PET-MAD-S 1.6 (machine-learned potential) run on Hf4 Se5 Te5 Zr1 (#156) (remark: doubtful: it includes the strain energy of another functional's geometry) finished: energy of formation = -1.3 eV/atom
SevenNet-l3i5 (machine-learned potential) run on Hf1 Nb2 Ru6 Ta3 (#99) finished: energy of formation = -0.3 eV/atom
DFT (PBEsol) run on Al4 Ni2 Ti1 W1 (#25) finished: energy of formation = -0.3 eV/atom
r²SCAN+rVV10 run on B1 Ga1 Zr2 (#166) finished: energy of formation = -0.6 eV/atom
rMS-RPBEl run on W3Pd2 (I4/mmm) finished: energy of formation = 0.1 eV/atom
MS-B86bl run on Mg1 O8 P2 Sn1 (#12) (remark: doubtful: it includes the strain energy of another functional's geometry) finished: energy of formation = -2.1 eV/atom
r2SCAN meta-GGA run on scheelite-type lutetium vanadate (#88) finished: energy of formation = -3.3 eV/atom
r2SCAN meta-GGA run on Ag1 Al6 Co2 Cu1 (#156) finished: energy of formation = -0.3 eV/atom
PET-OMat-S (machine-learned potential) run on CrAg3Te4 (Ima2) finished: energy of formation = 0.0 eV/atom
vdW-DF-C09 run on C4 F2 In1 O2 (#2) (remark: doubtful: it includes the strain energy of another functional's geometry) finished: energy of formation = -0.8 eV/atom
MS-B86bl run on Ag1 Au2 Fe4 (#65) (remark: doubtful: it includes the strain energy of another functional's geometry) finished: energy of formation = 0.2 eV/atom
OFR2 run on hexagonal uranium(V,VI) oxide, started as P-62m (remark: doubtful: it includes the strain energy of another functional's geometry) finished: energy of formation = -3.3 eV/atom; vs observed: U3O8 (α, Amm2): formation enthalpy -854.1 kcal/mol (298 K, combustion calorimetry)